{"compound": "ScSbO4", "space_group": "P21/c, monoclinic", "system": "neutral antimony vacancy, simulation box of 24 atoms", "method": "LAK", "total spin moment ms of the cell [Bohr magnetons]": 5, "maximum local spin moment [Bohr magnetons]": 0.991}
{"compound": "WSi", "space_group": "P4/nmm, tetragonal", "system": "(0 0 1) slab, slab thickness = 11.2 Å", "method": "HISS", "near-Fermi-level density of states (DOS, window half-width ≈ 0.2 eV) [states/eV per atom]": 0.684}
{"compound": "Pt4Sn", "space_group": "Imma, orthorhombic", "system": "(0 0 1) slab, slab thickness = 22.0 Å", "method": "r²SCAN+SOC", "remark": "doubtful: it includes the strain energy of another functional's geometry", "γ_surf [J/m²]": 1.75}
{"compound": "Y2Co3RhB4C2", "space_group": "C222, orthorhombic", "method": "OFR2", "remark": "doubtful: it includes the strain energy of another functional's geometry", "E_f [eV atom⁻¹]": -0.53}
{"compound": "MgLa2Ga2", "space_group": "P4/mbm, tetragonal", "system": "lithium incorporated on the gallium sublattice, 1/12 substitution", "method": "r²SCAN+SOC", "substitutional energy [eV]": 1.29}
{"compound": "Hg2Zn2STe3", "space_group": "Cm, monoclinic", "method": "DFT (LDA)", "remark": "doubtful: it includes the strain energy of another functional's geometry", "E_f [eV atom⁻¹]": -0.29}
{"compound": "Mn3CoAl4", "space_group": "P4/mmm, tetragonal", "method": "DFT-r2SCAN", "total spin moment ms of the cell [Bohr magnetons]": 31.59, "maximum local spin moment [Bohr magnetons]": 2.894}
{"compound": "AgTeO3", "space_group": "P21/m, monoclinic", "system": "arsenic incorporated on the tellurium sublattice (6-fold site), 1/8 substitution", "method": "r²SCANh", "theoretical widest DOS gap near the Fermi level EF [eV]": 2.005, "theoretical energy of the lowest unoccupied state relative to the highest occupied state [eV]": 0.000, "total spin moment ms of the cell [Bohr magnetons]": 1, "maximum local spin moment [Bohr magnetons]": 0.209}